Relaxed structures from a DFT study of C at the coincidence interface of Ir(111) with N-terminated WC-type TaN(0001)

They can include metastable forms and reference structures, such as a clean host or a free molecule. Learned potentials proposed many of the starting structures, and made any amorphous part.

A periodic cell (CIr93N52Ta39), relaxed in r2SCAN with the first 42 atoms held:
185
Lattice="10.8748 0 0 -5.4374 9.4178 0 -0.4424 0.3898 22.8331" pbc="T T T"
Ta 2.518 2.429 19.241
Ta 5.437 3.144 19.211
Ta 8.373 3.817 19.227
Ta 0.431 4.548 19.25
Ta 3.359 5.335 19.235
Ta 6.307 6.026 19.199
Ta -1.634 6.714 19.235
Ta -3.7 8.926 19.242
Ta 7.546 0.942 19.285
Ta -0.363 1.655 19.287
Ta 1.271 7.481 19.29
Ta 4.24 8.224 19.278
Ta -0.823 9.672 19.267
N 5.052 4.891 20.339
N -2.933 5.482 20.339
N 4.171 2.059 20.404
N 7.041 2.669 20.366
N -0.926 3.288 20.415
N 2.119 4.188 20.413
N -0.013 6.172 20.416
N 3.01 7.044 20.401
N 6.004 7.678 20.366
N -2.02 8.349 20.378
N 9.274 0.473 20.512
N 1.413 1.151 20.454
N 0.789 9.212 20.477
Ir 5.238 0.463 22.201
Ir -0.283 5.341 22.249
Ir -0.427 0.524 22.306
Ir 2.227 0.54 22.324
Ir 7.886 0.484 22.339
Ir 3.841 2.701 22.312
Ir 6.597 2.845 22.31
Ir -1.568 2.986 22.341
Ir 2.414 5.045 22.276
Ir 5.122 5.132 22.324
Ir -3.023 5.276 22.327
Ir 3.671 7.456 22.255
Ir -4.503 7.576 22.338
Ir -1.763 7.695 22.265
Ir 1.035 7.58 22.386
Ir 1.052 2.857 22.463
Ir 6.931 4.039 1.65
Ir -1.255 8.753 1.636
Ir 2.852 1.647 1.703
Ir 0.112 1.689 1.712
Ir 5.596 1.655 1.654
Ir 8.307 1.705 1.677
Ir 1.478 4.047 1.692
Ir 4.215 3.99 1.661
Ir -1.234 4.087 1.677
Ir 2.834 6.348 1.659
Ir -2.617 6.413 1.659
Ir 0.098 6.413 1.671
Ir 5.53 6.363 1.662
Ir -4.003 8.73 1.684
Ir 1.497 8.749 1.674
Ir 4.196 8.728 1.677
Ir 1.467 0.892 3.919
Ir 4.203 0.887 3.867
Ir 6.917 0.893 3.874
Ir 9.621 0.903 3.909
Ir 2.845 3.221 3.866
Ir 5.561 3.236 3.876
Ir 0.107 3.254 3.88
Ir 8.266 3.256 3.878
Ir -1.257 5.617 3.893
Ir 1.483 5.585 3.886
Ir 4.194 5.58 3.875
Ir 6.903 5.601 3.875
Ir 5.54 7.944 3.9
Ir -2.606 7.964 3.872
Ir 0.124 7.965 3.889
Ir 2.843 7.951 3.867
Ir 2.832 0.11 6.101
Ir 5.55 0.11 6.093
Ir -1.258 2.469 6.117
Ir 1.463 2.46 6.112
Ir 4.195 2.459 6.114
Ir 6.91 2.468 6.119
Ir -2.613 4.827 6.114
Ir 0.111 4.812 6.082
Ir 2.824 4.793 6.087
Ir 5.557 4.802 6.114
Ir -3.954 7.169 6.107
Ir -1.251 7.186 6.085
Ir 1.479 7.167 6.067
Ir 4.197 7.153 6.09
Ir -5.335 9.517 6.112
Ir 2.826 9.515 6.105
Ir 2.877 6.317 8.231
Ir 8.233 1.65 8.347
Ir 0.061 1.685 8.322
Ir 2.824 1.705 8.334
Ir 5.566 1.677 8.345
Ir 1.417 4.019 8.323
Ir 4.173 3.994 8.338
Ir 6.896 4.033 8.338
Ir -1.284 4.059 8.311
Ir -2.539 6.434 8.348
Ir 0.177 6.4 8.271
Ir 5.584 6.353 8.343
Ir 1.474 8.727 8.286
Ir 4.187 8.69 8.319
Ir -3.958 8.761 8.313
Ir -1.221 8.793 8.3
C 0.884 6.795 10.057
Ir 2.602 7.569 10.439
Ir -2.51 8.107 10.434
Ir 9.563 0.804 10.473
Ir 1.404 0.935 10.466
Ir 4.189 1.11 10.506
Ir 7.969 3.096 10.534
Ir -0.142 3.299 10.479
Ir 2.622 3.348 10.519
Ir 4.376 5.411 10.518
Ir 7.081 5.638 10.519
Ir 5.583 7.923 10.458
Ir 6.858 0.624 10.559
Ir -0.78 6.113 10.682
N 4.253 1.931 12.301
N 7.144 2.69 12.291
N 2.139 4.068 12.319
N 5.021 4.822 12.294
N -2.896 5.541 12.312
N 0.896 9.211 12.312
N 9.289 0.5 12.413
N 1.288 1.168 12.421
N -0.712 3.337 12.378
N 0.033 6.291 12.433
N 2.904 7.094 12.371
N 5.847 7.787 12.411
N -2.113 8.415 12.375
Ta 4.641 0.236 13.458
Ta 7.555 0.987 13.487
Ta -0.376 1.696 13.544
Ta 2.577 2.41 13.482
Ta 5.479 3.147 13.471
Ta 8.415 3.853 13.477
Ta 0.477 4.589 13.503
Ta 3.368 5.332 13.455
Ta 6.293 6.024 13.462
Ta -1.65 6.737 13.511
Ta 1.264 7.504 13.531
Ta 4.188 8.203 13.529
Ta -3.715 8.917 13.536
N 5.051 4.836 14.946
N 9.224 0.48 15.009
N 1.296 1.205 15.004
N 4.216 1.928 14.959
N 7.143 2.648 14.961
N -0.8 3.366 14.992
N 2.133 4.108 14.965
N -2.892 5.531 14.959
N 0.037 6.266 15.007
N 2.955 7.005 14.99
N 5.89 7.713 14.991
N -2.057 8.441 14.987
N 0.856 9.185 14.976
Ta 5.465 3.134 16.348
Ta 7.557 0.959 16.389
Ta -0.385 1.68 16.403
Ta 2.543 2.413 16.372
Ta 8.396 3.848 16.363
Ta 0.448 4.579 16.379
Ta 3.373 5.312 16.359
Ta 6.304 6.028 16.351
Ta -1.638 6.751 16.375
Ta 1.283 7.483 16.394
Ta 4.212 8.204 16.393
Ta -3.728 8.929 16.384
Ta -0.806 9.657 16.372
N 5.036 4.83 17.734
N -2.897 5.536 17.74
N 9.237 0.469 17.814
N 1.294 1.202 17.781
N 4.208 1.931 17.764
N 7.132 2.63 17.759
N -0.811 3.358 17.776
N 2.11 4.107 17.762
N 0.032 6.267 17.786
N 2.944 7.004 17.783
N 5.891 7.721 17.762
N -2.045 8.451 17.766
N 0.862 9.173 17.809

A periodic cell (CIr92N52Ta39), relaxed in r2SCAN with the first 42 atoms held:
184
Lattice="10.8748 0 0 -5.4374 9.4178 0 -0.4424 0.3898 22.8331" pbc="T T T"
Ta 2.518 2.429 19.241
Ta 5.437 3.144 19.211
Ta 8.373 3.817 19.227
Ta 0.431 4.548 19.25
Ta 3.359 5.335 19.235
Ta 6.307 6.026 19.199
Ta -1.634 6.714 19.235
Ta -3.7 8.926 19.242
Ta 7.546 0.942 19.285
Ta -0.363 1.655 19.287
Ta 1.271 7.481 19.29
Ta 4.24 8.224 19.278
Ta -0.823 9.672 19.267
N 5.052 4.891 20.339
N -2.933 5.482 20.339
N 4.171 2.059 20.404
N 7.041 2.669 20.366
N -0.926 3.288 20.415
N 2.119 4.188 20.413
N -0.013 6.172 20.416
N 3.01 7.044 20.401
N 6.004 7.678 20.366
N -2.02 8.349 20.378
N 9.274 0.473 20.512
N 1.413 1.151 20.454
N 0.789 9.212 20.477
Ir 5.238 0.463 22.201
Ir -0.283 5.341 22.249
Ir -0.427 0.524 22.306
Ir 2.227 0.54 22.324
Ir 7.886 0.484 22.339
Ir 3.841 2.701 22.312
Ir 6.597 2.845 22.31
Ir -1.568 2.986 22.341
Ir 2.414 5.045 22.276
Ir 5.122 5.132 22.324
Ir -3.023 5.276 22.327
Ir 3.671 7.456 22.255
Ir -4.503 7.576 22.338
Ir -1.763 7.695 22.265
Ir 1.035 7.58 22.386
Ir 1.052 2.857 22.463
Ir -1.237 8.752 1.645
Ir 0.127 1.694 1.719
Ir 2.869 1.652 1.713
Ir 5.611 1.657 1.658
Ir 8.324 1.705 1.676
Ir 1.497 4.049 1.7
Ir 4.227 3.997 1.669
Ir 6.943 4.041 1.653
Ir -1.217 4.087 1.688
Ir 2.844 6.348 1.68
Ir -2.601 6.414 1.665
Ir 0.115 6.411 1.678
Ir 5.553 6.361 1.677
Ir -3.989 8.732 1.692
Ir 1.509 8.747 1.682
Ir 4.211 8.733 1.699
Ir 1.504 0.9 3.918
Ir 4.235 0.885 3.878
Ir 6.941 0.893 3.885
Ir 9.645 0.906 3.912
Ir 2.87 3.23 3.883
Ir 5.589 3.24 3.883
Ir 0.134 3.267 3.913
Ir 8.294 3.257 3.886
Ir -1.223 5.612 3.907
Ir 1.503 5.589 3.918
Ir 4.212 5.585 3.904
Ir 6.937 5.599 3.893
Ir -2.565 7.96 3.892
Ir 0.155 7.96 3.914
Ir 2.86 7.953 3.886
Ir 5.564 7.955 3.916
Ir 0.146 0.119 6.102
Ir 2.878 0.111 6.107
Ir -1.217 2.472 6.128
Ir 1.502 2.482 6.124
Ir 4.239 2.464 6.118
Ir 6.959 2.472 6.133
Ir -2.568 4.822 6.125
Ir 2.853 4.81 6.138
Ir 5.592 4.811 6.115
Ir -3.927 7.172 6.096
Ir -1.208 7.158 6.128
Ir 1.504 7.16 6.126
Ir 4.225 7.158 6.112
Ir 0.163 9.517 6.126
Ir 2.865 9.51 6.122
Ir 0.124 4.806 6.17
Ir 0.127 1.69 8.309
Ir 2.868 1.708 8.337
Ir 8.295 1.663 8.324
Ir 6.955 4.047 8.321
Ir 5.619 6.352 8.323
Ir 4.245 8.719 8.312
Ir -3.915 8.76 8.292
Ir -1.161 8.776 8.318
Ir 5.622 1.663 8.354
Ir 1.511 4.029 8.361
Ir 4.244 3.995 8.357
Ir 2.869 6.332 8.363
Ir -2.501 6.396 8.352
Ir 0.175 6.377 8.359
Ir 1.533 8.651 8.377
Ir -1.085 3.992 9.047
Ir 1.457 0.945 10.442
Ir 5.645 7.948 10.445
Ir -2.523 8.132 10.436
Ir 9.634 0.92 10.504
Ir 4.226 1.064 10.502
Ir 7.758 3.022 10.549
Ir 2.741 3.31 10.514
Ir 4.417 5.422 10.519
Ir 7.109 5.64 10.52
Ir 2.988 7.771 10.474
Ir 6.827 0.558 10.574
Ir -1.018 6.096 10.595
C -1.139 2.995 10.88
N -0.792 3.337 12.174
N 2.075 4.066 12.229
N -0.002 6.268 12.246
N 4.231 1.924 12.298
N 4.999 4.818 12.311
N -2.965 5.549 12.344
N 2.895 7.085 12.32
N 0.863 9.19 12.31
N 9.242 0.517 12.413
N 1.251 1.185 12.386
N 7.054 2.667 12.356
N 5.835 7.786 12.413
N -2.153 8.406 12.375
Ta 0.442 4.583 13.414
Ta 3.319 5.327 13.431
Ta 7.52 0.971 13.501
Ta -0.398 1.699 13.516
Ta 2.54 2.419 13.455
Ta 5.425 3.143 13.499
Ta 8.36 3.85 13.471
Ta 6.247 6.026 13.477
Ta -1.66 6.727 13.477
Ta 1.225 7.475 13.46
Ta 4.165 8.213 13.523
Ta -3.755 8.934 13.537
Ta -0.838 9.64 13.46
N -0.825 3.367 14.93
N 2.106 4.108 14.927
N 0.015 6.263 14.945
N 9.203 0.475 15.004
N 1.269 1.206 14.989
N 4.186 1.925 14.96
N 7.115 2.643 14.972
N 5.02 4.837 14.955
N -2.917 5.525 14.956
N 2.926 7 14.966
N 5.859 7.719 14.992
N -2.077 8.438 14.978
N 0.831 9.169 14.967
Ta 0.43 4.578 16.34
Ta 3.349 5.311 16.347
Ta 7.539 0.953 16.39
Ta -0.402 1.681 16.386
Ta 2.521 2.413 16.361
Ta 5.443 3.132 16.355
Ta 8.381 3.846 16.353
Ta 6.284 6.028 16.353
Ta -1.654 6.746 16.358
Ta 1.264 7.477 16.369
Ta 4.191 8.203 16.389
Ta -3.746 8.928 16.381
Ta -0.825 9.652 16.368
N 5.02 4.831 17.734
N -2.905 5.535 17.736
N 9.229 0.47 17.811
N 1.282 1.203 17.776
N 4.192 1.929 17.763
N 7.124 2.629 17.76
N -0.818 3.361 17.762
N 2.091 4.107 17.75
N 0.021 6.261 17.77
N 2.928 7.001 17.777
N 5.879 7.722 17.762
N -2.056 8.446 17.762
N 0.851 9.166 17.805

A periodic cell (CIr93N52Ta39), relaxed in r2SCAN with the first 42 atoms held:
185
Lattice="10.8748 0 0 -5.4374 9.4178 0 -0.4424 0.3898 22.8331" pbc="T T T"
Ta 2.518 2.429 19.241
Ta 5.437 3.144 19.211
Ta 8.373 3.817 19.227
Ta 0.431 4.548 19.25
Ta 3.359 5.335 19.235
Ta 6.307 6.026 19.199
Ta -1.634 6.714 19.235
Ta -3.7 8.926 19.242
Ta 7.546 0.942 19.285
Ta -0.363 1.655 19.287
Ta 1.271 7.481 19.29
Ta 4.24 8.224 19.278
Ta -0.823 9.672 19.267
N 5.052 4.891 20.339
N -2.933 5.482 20.339
N 4.171 2.059 20.404
N 7.041 2.669 20.366
N -0.926 3.288 20.415
N 2.119 4.188 20.413
N -0.013 6.172 20.416
N 3.01 7.044 20.401
N 6.004 7.678 20.366
N -2.02 8.349 20.378
N 9.274 0.473 20.512
N 1.413 1.151 20.454
N 0.789 9.212 20.477
Ir 5.238 0.463 22.201
Ir -0.283 5.341 22.249
Ir -0.427 0.524 22.306
Ir 2.227 0.54 22.324
Ir 7.886 0.484 22.339
Ir 3.841 2.701 22.312
Ir 6.597 2.845 22.31
Ir -1.568 2.986 22.341
Ir 2.414 5.045 22.276
Ir 5.122 5.132 22.324
Ir -3.023 5.276 22.327
Ir 3.671 7.456 22.255
Ir -4.503 7.576 22.338
Ir -1.763 7.695 22.265
Ir 1.035 7.58 22.386
Ir 1.052 2.857 22.463
Ir 6.934 4.04 1.649
Ir -1.248 8.752 1.641
Ir 0.116 1.694 1.716
Ir 2.861 1.651 1.707
Ir 5.6 1.655 1.652
Ir 8.313 1.705 1.674
Ir 1.484 4.049 1.697
Ir 4.219 3.993 1.662
Ir -1.229 4.089 1.676
Ir 2.836 6.349 1.664
Ir -2.613 6.415 1.66
Ir 0.103 6.413 1.677
Ir 5.534 6.364 1.656
Ir -4.001 8.735 1.686
Ir 1.5 8.749 1.677
Ir 4.2 8.728 1.676
Ir 1.485 0.896 3.904
Ir 4.217 0.887 3.874
Ir 6.924 0.891 3.878
Ir 9.626 0.903 3.9
Ir 2.853 3.23 3.875
Ir 5.566 3.236 3.877
Ir 0.118 3.265 3.892
Ir 8.269 3.255 3.872
Ir -1.25 5.619 3.892
Ir 1.494 5.593 3.896
Ir 4.199 5.582 3.883
Ir 6.907 5.599 3.878
Ir 5.545 7.945 3.892
Ir -2.59 7.964 3.88
Ir 0.136 7.966 3.902
Ir 2.846 7.951 3.874
Ir 0.122 0.109 6.079
Ir 2.847 0.12 6.096
Ir 5.572 0.107 6.118
Ir -1.245 2.463 6.101
Ir 1.47 2.466 6.112
Ir 4.205 2.461 6.116
Ir 6.913 2.462 6.113
Ir -2.611 4.829 6.105
Ir 0.112 4.822 6.077
Ir 2.827 4.812 6.125
Ir 5.555 4.803 6.108
Ir -3.956 7.177 6.091
Ir -1.25 7.184 6.095
Ir 1.482 7.166 6.111
Ir 4.204 7.158 6.089
Ir 2.84 9.512 6.103
Ir 8.23 1.649 8.335
Ir 0.071 1.652 8.299
Ir 2.829 1.722 8.335
Ir 5.573 1.672 8.348
Ir -1.36 4.013 8.285
Ir 6.882 4.023 8.345
Ir 1.495 4.052 8.343
Ir 5.578 6.342 8.318
Ir 2.871 6.357 8.332
Ir -2.578 6.455 8.326
Ir 0.127 6.495 8.296
Ir 4.217 8.704 8.291
Ir -3.941 8.776 8.292
Ir -1.2 8.79 8.321
Ir 4.203 4.001 8.352
Ir 1.515 8.682 8.37
C 0.05 4.895 9.485
Ir -2.547 8.123 10.434
Ir 9.553 0.784 10.462
Ir 1.403 0.951 10.46
Ir 4.201 1.077 10.501
Ir 7.946 3.078 10.539
Ir 4.397 5.411 10.519
Ir 7.096 5.636 10.529
Ir 2.989 7.758 10.478
Ir 5.635 7.93 10.45
Ir 6.858 0.627 10.562
Ir -0.129 3.227 10.553
Ir 2.695 3.3 10.554
Ir -1.076 5.993 10.659
N 4.254 1.925 12.3
N 7.141 2.68 12.308
N 2.15 4.068 12.314
N 5.026 4.811 12.302
N -2.921 5.541 12.338
N 0.014 6.278 12.312
N 2.91 7.077 12.325
N 0.889 9.203 12.29
N 9.294 0.511 12.419
N 1.301 1.157 12.428
N -0.717 3.306 12.417
N 5.857 7.782 12.416
N -2.127 8.4 12.371
Ta 7.552 0.977 13.489
Ta 2.575 2.41 13.482
Ta 5.474 3.137 13.477
Ta 8.41 3.847 13.494
Ta 0.471 4.604 13.481
Ta 3.366 5.334 13.454
Ta 6.274 6.02 13.473
Ta -1.632 6.727 13.497
Ta 1.253 7.496 13.465
Ta 4.185 8.204 13.529
Ta -3.724 8.916 13.546
Ta -0.805 9.642 13.454
Ta -0.376 1.68 13.569
N 9.219 0.474 15.013
N 1.296 1.199 15.012
N 4.213 1.924 14.959
N 7.139 2.643 14.966
N -0.807 3.364 15.001
N 2.128 4.11 14.958
N 5.046 4.833 14.95
N -2.894 5.525 14.963
N 0.032 6.263 14.974
N 2.946 7.003 14.975
N 5.878 7.713 14.995
N -2.057 8.436 14.984
N 0.851 9.172 14.963
Ta 7.552 0.952 16.388
Ta -0.387 1.678 16.41
Ta 2.54 2.411 16.373
Ta 5.462 3.13 16.35
Ta 8.394 3.845 16.368
Ta 0.445 4.577 16.371
Ta 3.368 5.31 16.356
Ta 6.3 6.026 16.354
Ta -1.64 6.748 16.368
Ta 1.279 7.479 16.375
Ta 4.204 8.201 16.392
Ta -3.729 8.925 16.387
Ta -0.808 9.652 16.368
N 5.033 4.828 17.734
N -2.897 5.536 17.741
N 9.234 0.466 17.816
N 1.295 1.2 17.783
N 4.206 1.929 17.764
N 7.13 2.626 17.761
N -0.811 3.358 17.777
N 2.107 4.106 17.76
N 0.032 6.266 17.779
N 2.938 7.002 17.779
N 5.888 7.721 17.763
N -2.046 8.448 17.766
N 0.86 9.167 17.805

A periodic cell (CIr93N52Ta39), relaxed in r2SCAN with the first 42 atoms held:
185
Lattice="10.8748 0 0 -5.4374 9.4178 0 -0.4424 0.3898 22.8331" pbc="T T T"
Ta 2.518 2.429 19.241
Ta 5.437 3.144 19.211
Ta 8.373 3.817 19.227
Ta 0.431 4.548 19.25
Ta 3.359 5.335 19.235
Ta 6.307 6.026 19.199
Ta -1.634 6.714 19.235
Ta -3.7 8.926 19.242
Ta 7.546 0.942 19.285
Ta -0.363 1.655 19.287
Ta 1.271 7.481 19.29
Ta 4.24 8.224 19.278
Ta -0.823 9.672 19.267
N 5.052 4.891 20.339
N -2.933 5.482 20.339
N 4.171 2.059 20.404
N 7.041 2.669 20.366
N -0.926 3.288 20.415
N 2.119 4.188 20.413
N -0.013 6.172 20.416
N 3.01 7.044 20.401
N 6.004 7.678 20.366
N -2.02 8.349 20.378
N 9.274 0.473 20.512
N 1.413 1.151 20.454
N 0.789 9.212 20.477
Ir 5.238 0.463 22.201
Ir -0.283 5.341 22.249
Ir -0.427 0.524 22.306
Ir 2.227 0.54 22.324
Ir 7.886 0.484 22.339
Ir 3.841 2.701 22.312
Ir 6.597 2.845 22.31
Ir -1.568 2.986 22.341
Ir 2.414 5.045 22.276
Ir 5.122 5.132 22.324
Ir -3.023 5.276 22.327
Ir 3.671 7.456 22.255
Ir -4.503 7.576 22.338
Ir -1.763 7.695 22.265
Ir 1.035 7.58 22.386
Ir 1.052 2.857 22.463
Ir -1.246 8.753 1.643
Ir 0.117 1.698 1.718
Ir 2.859 1.653 1.702
Ir 5.6 1.657 1.655
Ir 8.312 1.708 1.677
Ir 1.484 4.049 1.7
Ir 4.22 3.992 1.663
Ir 6.936 4.04 1.65
Ir -1.229 4.089 1.683
Ir 2.836 6.349 1.663
Ir -2.611 6.415 1.663
Ir 0.104 6.413 1.678
Ir 5.535 6.364 1.662
Ir -3.999 8.734 1.687
Ir 4.198 8.731 1.684
Ir 1.499 8.751 1.676
Ir 1.486 0.903 3.912
Ir 4.217 0.892 3.875
Ir 6.927 0.896 3.879
Ir 9.634 0.906 3.899
Ir 2.856 3.233 3.883
Ir 5.57 3.24 3.88
Ir 0.117 3.267 3.899
Ir 8.275 3.259 3.884
Ir -1.247 5.62 3.902
Ir 1.491 5.592 3.9
Ir 4.202 5.586 3.88
Ir 6.912 5.603 3.882
Ir -2.591 7.966 3.882
Ir 0.133 7.97 3.903
Ir 2.849 7.955 3.876
Ir 5.551 7.95 3.891
Ir 0.129 0.116 6.093
Ir 2.851 0.116 6.095
Ir 5.573 0.105 6.12
Ir -1.247 2.477 6.121
Ir 1.474 2.47 6.118
Ir 4.207 2.463 6.115
Ir 6.922 2.472 6.12
Ir -2.603 4.826 6.12
Ir 0.123 4.826 6.119
Ir 2.832 4.813 6.11
Ir 5.564 4.804 6.112
Ir -3.946 7.174 6.1
Ir -1.233 7.182 6.11
Ir 1.487 7.17 6.083
Ir 4.21 7.173 6.09
Ir 2.849 9.518 6.107
Ir 0.071 1.695 8.318
Ir 2.839 1.708 8.332
Ir 8.234 1.656 8.346
Ir 1.424 4.008 8.347
Ir 6.896 4.027 8.335
Ir 2.912 6.284 8.293
Ir -2.551 6.443 8.344
Ir 5.574 6.352 8.327
Ir 4.249 8.724 8.292
Ir -3.935 8.767 8.299
Ir -1.223 8.801 8.319
Ir 1.47 8.762 8.329
Ir 5.563 1.691 8.361
Ir 4.191 3.986 8.362
Ir -1.295 4.082 8.37
Ir 0.104 6.372 8.386
C 1.511 7.103 9.493
Ir -2.508 8.106 10.442
Ir 9.584 0.801 10.472
Ir 1.424 0.945 10.464
Ir 4.198 1.088 10.512
Ir 8.017 3.128 10.539
Ir -0.093 3.252 10.498
Ir 2.646 3.323 10.53
Ir 4.415 5.4 10.528
Ir 7.081 5.646 10.53
Ir 2.964 7.799 10.523
Ir 5.652 7.928 10.451
Ir 6.875 0.707 10.585
Ir -1.124 5.841 10.587
N 4.248 1.926 12.306
N 7.14 2.683 12.293
N 2.144 4.064 12.306
N 5.02 4.804 12.311
N -2.935 5.534 12.336
N -0.01 6.256 12.254
N 0.885 9.214 12.292
N 9.295 0.525 12.426
N 1.293 1.156 12.425
N -0.708 3.3 12.381
N 2.906 7.082 12.363
N 5.863 7.791 12.421
N -2.125 8.403 12.37
Ta 7.548 0.975 13.49
Ta 2.574 2.407 13.482
Ta 5.477 3.135 13.477
Ta 8.413 3.839 13.486
Ta 0.462 4.604 13.455
Ta 3.361 5.327 13.455
Ta 6.27 6.015 13.478
Ta -1.64 6.717 13.471
Ta 1.227 7.485 13.455
Ta 4.179 8.198 13.524
Ta -3.722 8.914 13.547
Ta -0.806 9.644 13.456
Ta -0.374 1.687 13.565
N 9.215 0.472 15.012
N 1.295 1.198 15.009
N 4.211 1.922 14.961
N 7.139 2.64 14.962
N -0.808 3.362 14.991
N 2.126 4.109 14.953
N 5.044 4.831 14.953
N -2.897 5.522 14.959
N 0.022 6.261 14.956
N 2.942 6.999 14.979
N 5.875 7.709 14.994
N -2.059 8.432 14.981
N 0.847 9.168 14.96
Ta 7.551 0.95 16.388
Ta -0.389 1.677 16.407
Ta 2.538 2.41 16.371
Ta 5.46 3.128 16.35
Ta 8.393 3.844 16.364
Ta 0.443 4.576 16.362
Ta 3.365 5.309 16.356
Ta 6.299 6.024 16.354
Ta -1.643 6.746 16.36
Ta 1.276 7.477 16.371
Ta 4.202 8.2 16.392
Ta -3.731 8.923 16.386
Ta -0.81 9.65 16.368
N 5.031 4.828 17.734
N -2.897 5.535 17.739
N 9.234 0.466 17.815
N 1.293 1.199 17.782
N 4.205 1.928 17.764
N 7.13 2.626 17.76
N -0.811 3.358 17.774
N 2.103 4.106 17.758
N 0.029 6.265 17.775
N 2.935 7.001 17.778
N 5.887 7.72 17.763
N -2.047 8.446 17.764
N 0.859 9.165 17.805

A periodic cell (CIr93N52Ta39), relaxed in r2SCAN with the first 42 atoms held:
185
Lattice="10.8748 0 0 -5.4374 9.4178 0 -0.4424 0.3898 22.8331" pbc="T T T"
Ta 2.518 2.429 19.241
Ta 5.437 3.144 19.211
Ta 8.373 3.817 19.227
Ta 0.431 4.548 19.25
Ta 3.359 5.335 19.235
Ta 6.307 6.026 19.199
Ta -1.634 6.714 19.235
Ta -3.7 8.926 19.242
Ta 7.546 0.942 19.285
Ta -0.363 1.655 19.287
Ta 1.271 7.481 19.29
Ta 4.24 8.224 19.278
Ta -0.823 9.672 19.267
N 5.052 4.891 20.339
N -2.933 5.482 20.339
N 4.171 2.059 20.404
N 7.041 2.669 20.366
N -0.926 3.288 20.415
N 2.119 4.188 20.413
N -0.013 6.172 20.416
N 3.01 7.044 20.401
N 6.004 7.678 20.366
N -2.02 8.349 20.378
N 9.274 0.473 20.512
N 1.413 1.151 20.454
N 0.789 9.212 20.477
Ir 5.238 0.463 22.201
Ir -0.283 5.341 22.249
Ir -0.427 0.524 22.306
Ir 2.227 0.54 22.324
Ir 7.886 0.484 22.339
Ir 3.841 2.701 22.312
Ir 6.597 2.845 22.31
Ir -1.568 2.986 22.341
Ir 2.414 5.045 22.276
Ir 5.122 5.132 22.324
Ir -3.023 5.276 22.327
Ir 3.671 7.456 22.255
Ir -4.503 7.576 22.338
Ir -1.763 7.695 22.265
Ir 1.035 7.58 22.386
Ir 1.052 2.857 22.463
Ir 6.935 4.041 1.649
Ir -1.248 8.755 1.639
Ir 0.116 1.697 1.717
Ir 2.858 1.656 1.706
Ir 5.602 1.659 1.651
Ir 8.314 1.71 1.674
Ir 4.218 3.995 1.662
Ir -1.227 4.091 1.675
Ir 1.482 4.053 1.694
Ir -2.611 6.417 1.661
Ir 0.103 6.417 1.676
Ir 2.835 6.351 1.665
Ir 5.535 6.365 1.66
Ir -4.003 8.736 1.685
Ir 4.199 8.733 1.681
Ir 1.499 8.752 1.676
Ir 1.477 0.906 3.901
Ir 4.215 0.891 3.867
Ir 6.926 0.897 3.879
Ir 9.628 0.907 3.9
Ir 2.855 3.239 3.877
Ir 5.57 3.246 3.871
Ir 0.117 3.276 3.898
Ir 8.274 3.264 3.881
Ir -1.25 5.622 3.894
Ir 1.492 5.602 3.903
Ir 4.2 5.592 3.881
Ir 6.911 5.607 3.877
Ir -2.591 7.968 3.88
Ir 0.137 7.966 3.898
Ir 2.85 7.957 3.873
Ir 5.547 7.952 3.895
Ir 0.129 0.123 6.089
Ir 2.843 0.135 6.081
Ir 5.576 0.111 6.081
Ir 8.288 0.11 6.11
Ir -1.24 2.483 6.11
Ir 1.471 2.485 6.105
Ir 4.195 2.473 6.101
Ir 6.928 2.469 6.112
Ir -2.604 4.831 6.111
Ir 0.116 4.839 6.107
Ir 2.831 4.828 6.113
Ir 5.56 4.815 6.107
Ir -3.95 7.181 6.095
Ir -1.234 7.191 6.107
Ir 1.487 7.179 6.12
Ir 4.208 7.168 6.099
Ir 0.077 1.697 8.313
Ir 2.795 1.734 8.312
Ir 8.263 1.679 8.332
Ir 5.557 1.783 8.288
Ir 4.162 4.019 8.335
Ir 6.906 4.041 8.339
Ir 1.429 4.06 8.341
Ir -2.562 6.423 8.334
Ir 0.142 6.369 8.323
Ir 5.578 6.35 8.318
Ir -1.239 8.742 8.288
Ir 4.227 8.711 8.291
Ir -3.928 8.772 8.292
Ir -1.288 4.09 8.365
Ir 2.847 6.331 8.366
Ir 1.559 8.643 8.356
C 0.1 9.577 9.488
Ir 5.66 7.936 10.449
Ir 9.615 0.808 10.468
Ir 1.436 0.964 10.459
Ir 8.032 3.133 10.535
Ir -0.09 3.272 10.499
Ir 2.636 3.372 10.516
Ir 4.403 5.406 10.517
Ir 7.112 5.637 10.534
Ir -1.013 5.888 10.529
Ir 3.038 7.753 10.502
Ir -2.559 8.071 10.464
Ir 4.158 1.118 10.556
Ir 7.007 0.655 10.685
N 0.001 6.255 12.243
N 4.234 1.94 12.331
N 7.153 2.679 12.295
N 2.146 4.06 12.313
N 5.025 4.799 12.302
N -2.941 5.535 12.346
N 2.911 7.066 12.334
N 0.91 9.183 12.346
N 9.298 0.503 12.421
N 1.302 1.154 12.429
N -0.707 3.298 12.381
N 5.85 7.776 12.42
N -2.124 8.402 12.372
Ta 7.553 0.97 13.514
Ta 2.569 2.405 13.495
Ta 5.481 3.127 13.484
Ta 8.417 3.835 13.483
Ta 0.464 4.596 13.451
Ta 3.366 5.325 13.452
Ta 6.272 6.01 13.477
Ta -1.64 6.714 13.47
Ta 1.24 7.469 13.462
Ta 4.183 8.198 13.537
Ta -3.73 8.908 13.545
Ta -0.799 9.637 13.469
Ta -0.377 1.677 13.566
N 9.218 0.469 15.017
N 1.293 1.194 15.012
N 4.213 1.918 14.968
N 7.143 2.638 14.967
N -0.808 3.357 14.991
N 2.125 4.105 14.954
N 5.046 4.825 14.951
N -2.894 5.519 14.96
N 0.024 6.254 14.953
N 2.941 6.994 14.975
N 5.876 7.709 14.997
N -2.056 8.429 14.98
N 0.848 9.162 14.979
Ta 7.552 0.947 16.397
Ta -0.388 1.674 16.409
Ta 2.538 2.407 16.375
Ta 5.462 3.126 16.353
Ta 8.394 3.842 16.366
Ta 0.444 4.573 16.362
Ta 3.366 5.305 16.355
Ta 6.3 6.022 16.355
Ta -1.642 6.743 16.359
Ta 1.276 7.473 16.374
Ta 4.203 8.196 16.395
Ta -3.73 8.92 16.387
Ta -0.809 9.647 16.373
N 5.032 4.826 17.734
N -2.897 5.534 17.739
N 9.235 0.464 17.817
N 1.293 1.197 17.783
N 4.205 1.926 17.766
N 7.131 2.625 17.762
N -0.811 3.357 17.774
N 2.104 4.105 17.758
N 0.029 6.262 17.775
N 2.936 6.998 17.779
N 5.887 7.718 17.764
N -2.047 8.443 17.765
N 0.859 9.163 17.808
